DFT results

1. B1 MnO: r2SCAN+rVV10 magnetic moment 0.00 μB/atom
2. CrCuSe2 (P63mc, #186): r2SCAN calculated Eg^dir 0.73 eV
3. Ag4NaS2I (Cm, #8): r2SCAN+rVV10 volume per atom 22.0 Å^3/atom
4. Rb2Tl3Mo2I11 (Cm): r2SCAN magnetic moment 0.00 μB/atom
5. GaMnF6 (P2/m, #10): r2SCAN+U (remark: the magnetic order is undecided) magnetic moment 0.50 μB/atom
6. CrMnTlF6 (F-43m, #216): PBE density 5.14 g/cm^3, energy relative to competing phases 16 meV atom⁻¹, cohesive energy Ec 4.25 eV atom⁻¹; vs experiment: CrMnTlF6 (cubic, Fd-3m): density = 5.119 g/cm³ (X-ray density)
7. ordered Hf0.75Zr0.25N (P-6m2, #187): r2SCAN volume per atom 11.8 Å^3/atom
8. CaAg2Fe2S5 (Cmc21): r2SCAN density 3.93 g/cm^3, energy relative to competing phases 98 meV atom⁻¹, cohesive energy Ec 3.94 eV atom⁻¹
9. La2B3C5 (Amm2, #38): r2SCAN density 5.39 g/cm^3, energy relative to competing phases 99 meV atom⁻¹, cohesive energy Ec 6.79 eV atom⁻¹, DOS at EF 0.24 per eV per atom
10. NiC2N2 (C2/m, #12): r2SCAN density 2.42 g/cm^3, energy relative to competing phases 299 meV atom⁻¹, cohesive energy Ec 5.60 eV atom⁻¹; vs experiment: NiC2N2 (tetragonal): density = 2.393 g/cm³
11. CuCoCe (Pnma, #62): r2SCAN ΔEf -0.04 eV atom⁻¹
12. ZnAuPdZr (P4/nmm, #129): PBE magnetic moment 0.00 μB/atom
13. Sn3Na4S8 (C2/c, #15): r2SCAN volume per atom 24.5 Å^3/atom
14. AlRhO2 (R-3m): r2SCAN ΔEf -2.17 eV atom⁻¹
15. TaYbO4 (C2/c, #15): PBE ΔEf -2.95 eV atom⁻¹
16. Na2PtIn (F-43m): the RPA on formation and cohesion (on PBEsol's orbitals) (remark: from fcc In) formation energy from exact exchange plus RPA correlation (EXX+RPA) -0.23 eV atom⁻¹
17. Mg3Yb2CaSi3 (Amm2, #38): r2SCAN shear modulus 48.9 GPa, Young's modulus 114 GPa
18. tetragonal YOCl (P4/nmm, #129): r2SCAN+D4 density 4.64 g/cm^3, energy relative to competing phases 5 meV atom⁻¹
19. FeRe2Si (Fm-3m, #225): r2SCAN largest atom-resolved magnetic moment 2.56 μB, μ_0M_s 0.00 T, spin polarization ratio at the Fermi energy (absolute value) 0.0 %, energy gain of the FM state over the most stable alternative spin configuration -6.8 meV per magnetic atom
20. Ga2Cs2Se5 (C2/c, #15): PBE magnetic moment 0.00 μB/atom
21. CdSeO3 (Pnma, #62): HSE06 calculated band-gap energy 4.70 eV
22. Pt6PrB2 (P6/mmm, #191): r2SCAN (remark: 4f moments left out) magnetic moment 0.00 μB/atom
23. MnK3O3I (P63/m, #176): r2SCAN ΔEf -1.89 eV atom⁻¹
24. V2TiO3 (P4/mmm, #123): r2SCAN magnetic moment 0.00 μB/atom